Within r2SCAN, LiY9W4O24 [P-1] is found to have a compression modulus of 138 GPa.

Within r2SCAN+rVV10, LiInGeSe4 [I-4] is found to have a compression modulus of 27 GPa.

Cs2LiScCl6 [Fm-3m] was studied in r2SCAN+rVV10, where its compression modulus equals 28 GPa.

RhPt5 [P-3m1] was studied in r2SCAN, where its compression modulus equals 274 GPa.

Rb2TiO3 [C2/c] was studied in r2SCAN, where its compression modulus equals 29 GPa.

Mn8VSi15O40 [P-1] was studied in r2SCAN+U, where its compression modulus equals 151 GPa.

Within r2SCAN+rVV10, Hf9C8O2 [R-3m] is found to have a compression modulus of 229 GPa.

Within PBEsol, MgSi4C4O [P3m1] is found to have a compression modulus of 202 GPa.

Within r2SCAN, LaAsO4 [I4_1/a] is found to have a compression modulus of 138 GPa.

Na2NiN [P-3m1] was studied in r2SCAN, where its compression modulus equals 62 GPa.

Within r2SCAN, delafossite CuRhO2 is found to have a compression modulus of 184 GPa.

Within r2SCAN, Ni7Pd3Au2 [P-1] is found to have a compression modulus of 178 GPa.